{"compound": "reaction HCOOH* → HCO* + OH* on Rh(111) precovered with 1.3 (Cp) per nm²", "system": "1.57 nm² cell", "method": "harmonic transition-state theory on RPBE//rev-vdW-DF2", "log₁₀ of the forward rate constant kf (s⁻¹) at 200 °C": 4.8, "log₁₀ of the forward rate constant kf (s⁻¹) at 300 °C": 6.0, "log₁₀ of the forward rate constant kf (s⁻¹) at 400 °C": 6.9, "lg(k_rev/s⁻¹) at 300 °C, site-normalised, unit coverages": 8.8}
{"compound": "reaction Ir(cod)(Cp)* + O* → Ir(cyclo[CCHCHCHCH])(cod)* + OH* on Ir(100)", "system": "cod: 1,5-cyclooctadiene", "method": "harmonic transition-state theory on r2SCAN+rVV10//rev-vdW-DF2", "remark": "the same calculation in rev-vdW-DF2 missed its lab check on barriers; a lower minimum lies just before the saddle", "base-10 logarithm of the per-site forward rate constant in s⁻¹ at 200 °C and unit coverages": 9.3, "base-10 logarithm of the per-site forward rate constant in s⁻¹ at 300 °C and unit coverages": 9.9, "base-10 logarithm of the per-site forward rate constant in s⁻¹ at 400 °C and unit coverages": 10.2}